DFT results

At the HSE06 on r2SCAN geometries level, a Zn atom (bonded to 4 O at 1.90 to 1.97 Å) in indium zinc oxide (amorphous, 1 In per 5 Zn) (defect-free, quenched sample 6) (remark: such values missed their lab check; a learned potential made the glass) shows a ⁶⁷Zn quadrupole coupling constant (C_Q) of 21.3 MHz.
According to LAK on r2SCAN geometries, a Zn atom (bonded to 5 O; to 4 O without the defect; 2.40 Å from the defect) at interstitial H (charge -1; as a hydroxyl; nearest metals Zn at 2.4 Å, In at 2.6 Å, Ga at 2.6 Å, Ga at 2.6 Å and Zn at 2.7 Å) in amorphous In-Ga-Zn oxide (In:Ga:Zn = 1:3:6) (remark: such values missed their lab check; a learned potential made the glass; metals trap two of the electrons, and in HSE06 such forms are almost never as stable as charge +1) has a ⁶⁷Zn quadrupole coupling constant (C_Q) of -37.3 MHz.
According to DFT (r2SCAN), a Zn atom (with a share of the trapped electrons; neighbours O at 2.05, 2.08, 2.18 and 2.42 Å; nearest metal Zn at 2.65 Å; 1.62 Å from the defect) at an O vacancy with one H 2.4 Å away (charge -1; as H on metal; the missing O was bonded to 4 Zn; the metals nearest to the vacant site are Zn at 1.6 Å, Zn at 1.6 Å, Zn at 1.8 Å, Zn at 2.3 Å and Zn at 3.2 Å) in gallium zinc oxide (amorphous, 1 Ga per 5 Zn) (remark: such values missed their lab check; a learned potential made the glass; the structure isn't a minimum in HSE06; it may ionize in a larger cell; metals trap two of the electrons, and in HSE06 such forms are almost never as stable as charge +1) has a ⁶⁷Zn quadrupole coupling constant (C_Q) of 19.1 MHz and a η (EFG) of 0.03.
According to LAK on r2SCAN geometries, a Zn atom (bonded to 4 O; 2.44 Å from the defect) at interstitial H (charge -1; as H on metal; nearest metals Zn at 1.6 Å, Zn at 2.0 Å, Zn at 2.4 Å, Ga at 2.5 Å and Ga at 2.9 Å) in gallium zinc oxide (amorphous, 1 Ga per 2 Zn) (remark: such values missed their lab check; a learned potential made the glass; usually not the lowest form at this charge; includes a lasting rearrangement of the glass) has a ⁶⁷Zn quadrupole coupling constant (C_Q) of 20.2 MHz.
At the HSE06 on r2SCAN geometries level, a Zn atom (bonded to 4 O; 3.57 Å from the defect) at an O vacancy with two H 4.3 Å away (charge 0; as two H on metals; the missing O was bonded to 4 In; the metals nearest to the vacant site are In at 2.2 Å, In at 2.7 Å, In at 2.7 Å, In at 2.9 Å and Zn at 3.0 Å) in indium zinc oxide (amorphous, 1 In per 2 Zn) (remark: such values missed their lab check; a learned potential made the glass; includes a lasting rearrangement of the glass) shows a ⁶⁷Zn quadrupole coupling constant (C_Q) of 29.3 MHz.
At the LAK on r2SCAN geometries level, a Zn atom (bonded to 4 O; 3.10 Å from the defect) at interstitial H (charge -1; as H on metal; nearest metals Zn at 1.6 Å, In at 1.9 Å, Zn at 2.7 Å, Zn at 3.0 Å and Zn at 3.1 Å) in indium zinc oxide (amorphous, 1 In per 3 Zn) (remark: such values missed their lab check; a learned potential made the glass; usually not the lowest form at this charge; the sign means little, as η is near 1) shows a ⁶⁷Zn quadrupole coupling constant (C_Q) of -11.8 MHz.